First-principles data

bare TiN(100), surface Ti atom (bonded to 5 N, and to O of the adsorbate; 0.1 Å below the adsorbate-free surface's top heavy atom) beside intact adsorbed MeOH, coverage 0.86 per nm² | PBEsol ΔSCF on r2SCAN+rVV10 geometries (remark: its lab check passed, but had no case like this; its calibration, in a metal, may not carry over) | Ti 2p3/2 BE (vs. EF, one-point calibration to experiment) 454.88 eV